| compound | space group | system | theory | remark | result |
|---|---|---|---|---|---|
| Co | P63/mmc | (0001) cleavage through a layer of substitutional Fe on Co sites, iron sheet concentration 4.78/nm², equivalent to 1 in every 4 primitive planar cells, neutral supercell, split at an interlayer distance of 1.98 Å | PBEsol | - | maximum local magnetic moment at a rigid opening of 0.25 Å 2.57 μ_B; maximum local magnetic moment at a rigid opening of 0.45 Å 2.62 μ_B; maximum local magnetic moment at a rigid opening of 0.55 Å 2.64 μ_B; maximum local magnetic moment at a rigid opening of 0.65 Å 2.65 μ_B; maximum local magnetic moment at a rigid opening of 0.9 Å 2.67 μ_B; maximum local magnetic moment at a rigid opening of 1.4 Å 2.68 μ_B |
| Al3Ti intermetallic | I4/mmm | freestanding nanowire (growth direction [100], diameter 0.79 nm), D022 structure, 12 atoms per repeat, as Al9Ti3 | RPBE on rescaled r2SCAN geometries | - | maximum atomic magnetic moment 1.36 μ_B; algebraically smallest magnetic moment on any atom (largest moment defined as positive) -0.02 μ_B; Σμ_i over all atoms in the 12-atom cell 2.83 μ_B |
| SiC | F-43m | cleavage along the (111) plane, fracture surfaces ending in Si and C layers respectively, originally 1.89 Å apart | r2SCAN | may depend on the slab's thickness | maximum local magnetic moment at large rigid separation 0.45 μ_B |
| Ru | P63/mmc | isolated 1.17 nm thick (10-10) slab, 10 atomic layers, Ru termination top and bottom, bulk-truncated d_12 = 0.78 Å | RPBE on rescaled r2SCAN geometries | functionals differ widely on its moments | maximum atomic magnetic moment 0.28 μ_B; algebraically smallest magnetic moment on any atom (largest moment defined as positive) 0.01 μ_B; Σμ_i over all atoms in the 10-atom cell 0.72 μ_B |
| ZrN | Fm-3m | free-standing 0.44 nm diameter [111] nanowire, 10 atoms per repeat, as Zr5N5 | RPBE on rescaled r2SCAN geometries | - | maximum atomic magnetic moment 0.15 μ_B; algebraically smallest magnetic moment on any atom (largest moment defined as positive) -0.03 μ_B; Σμ_i over all atoms in the 10-atom cell 0.51 μ_B |
| RuAl | Pm-3m | free-standing 1.48 nm thick (110) film, 7 atomic layers | r2SCAN | magnetic here, unlike the bulk, perhaps spuriously; functionals differ widely on its moments | maximum atomic magnetic moment 0.27 μ_B; algebraically smallest magnetic moment on any atom (largest moment defined as positive) -0.07 μ_B; Σμ_i over all atoms in the 14-atom cell 0.47 μ_B |
| NiAl intermetallic | Pm-3m | freestanding nanowire (growth direction [100], diameter 0.46 nm), 4 atoms per unit cell, composition Al2Ni2 | RPBE on rescaled r2SCAN geometries | the relaxation wasn't fully converged; its moments gain little, and may vanish with more k-points | maximum atomic magnetic moment 0.07 μ_B; algebraically smallest magnetic moment on any atom (largest moment defined as positive) 0.02 μ_B; Σμ_i over all atoms in the 4-atom cell 0.18 μ_B |
| RhAl intermetallic | Pm-3m | isolated 3.13 nm thick (100) slab, 21 atomic planes thick, aluminum outermost on each side | r2SCAN | magnetic here, unlike the bulk, perhaps spuriously | maximum atomic magnetic moment 0.27 μ_B; algebraically smallest magnetic moment on any atom (largest moment defined as positive) -0.27 μ_B; Σμ_i over all atoms in the 21-atom cell 0.00 μ_B |
| WSi2 (tungsten silicide) | I4/mmm | freestanding nanowire (growth direction [100], diameter 1.06 nm), 21 atoms per unit cell, composition W7Si14 | RPBE on rescaled r2SCAN geometries | functionals differ widely on its moments; its moments gain little, and may vanish with more k-points | maximum atomic magnetic moment 0.00 μ_B |
| NbAs | I41md | free-standing 0.59 nm thick (001) film, 4 atomic layers, unlike faces with the top one Nb-terminated | PBEsol on rescaled r2SCAN geometries | - | maximum atomic magnetic moment 0.90 μ_B; algebraically smallest magnetic moment on any atom (largest moment defined as positive) -0.02 μ_B; Σμ_i over all atoms in the 4-atom cell 0.96 μ_B |
| CoAl intermetallic | Pm-3m | freestanding nanowire (growth direction [111], diameter 1.06 nm), 38 atoms per unit cell, composition Al19Co19 | PBEsol | - | maximum atomic magnetic moment 0.65 μ_B; algebraically smallest magnetic moment on any atom (largest moment defined as positive) -0.02 μ_B; Σμ_i over all atoms in the 38-atom cell 7.71 μ_B |
| TiAl | P4/mmm | free-standing 0.63 nm diameter [001] nanowire, indices of the four-atom cell, 8 atoms per repeat, as Al4Ti4 | RPBE on rescaled r2SCAN geometries | - | maximum atomic magnetic moment 1.09 μ_B; algebraically smallest magnetic moment on any atom (largest moment defined as positive) -0.03 μ_B; Σμ_i over all atoms in the 8-atom cell 3.25 μ_B |
| TaN | P-6m2 | cleavage on the (11-20) plane, WC-type structure, cut between atomic planes 1.47 Å apart, with Ta and N outermost on both sides | r2SCAN | r2SCAN probably overstates the clean faces' magnetism | maximum local magnetic moment at a rigid opening of 1.4 Å 0.20 μ_B; maximum local magnetic moment at a rigid opening of 1.9 Å 0.58 μ_B; maximum local magnetic moment at a rigid opening of 2.6 Å 0.61 μ_B; maximum local magnetic moment at a rigid opening of 3.6 Å 0.63 μ_B; maximum local magnetic moment at large rigid separation 0.66 μ_B |
| Nb | Im-3m | freestanding nanowire (growth direction [100], diameter 1.52 nm), 33-atom repeat unit | PBEsol on rescaled r2SCAN geometries | functionals differ widely on its moments; its moments gain little, and may vanish with more k-points | maximum atomic magnetic moment 0.00 μ_B |
| MoSi2 (molybdenum silicide) | I4/mmm | freestanding nanowire (growth direction [001], diameter 1.28 nm), 75 atoms per unit cell, composition Mo25Si50 | r2SCAN | magnetic here, unlike the bulk, perhaps spuriously; functionals differ widely on its moments; its moments gain little, and may vanish with more k-points | maximum atomic magnetic moment 0.20 μ_B; algebraically smallest magnetic moment on any atom (largest moment defined as positive) -0.01 μ_B; Σμ_i over all atoms in the 75-atom cell 1.01 μ_B |
| TiSi2 (titanium silicide) | Fddd | freestanding nanowire (growth direction [100], diameter 0.95 nm), bulk lattice parameters ordered a < b < c, periodic unit Ti8Si16 with 24 atoms | PBEsol on rescaled r2SCAN geometries | partly reconstructed from the ideal cut; functionals differ widely on its moments; its moments gain little, and may vanish with more k-points | maximum atomic magnetic moment 0.00 μ_B |